DFT results

At the HSE06 hybrid DFT level, V_O near the m-ZrO2(001)/a-SiO2 interface (3.5 Å into the monoclinic ZrO2 from interface 2, at a site bonded to 3 Zr) (remark: one site in one model; a nearby site is lower; a lower state of another sort isn't counted; this method missed its lab check) shows a vertical level above the valence band of monoclinic ZrO2, charge +1 to 0 of 5.03 eV, a structural relaxation energy after vertical charging, q = +1 to q = 0 of 0.93 eV, a vertical level above the valence band of monoclinic ZrO2, charge 0 to +1 of 3.06 eV, a structural relaxation energy after vertical charging, q = 0 to q = +1 of 1.03 eV and a ΔQ (+1/0) of 2.9 amu^½ Å.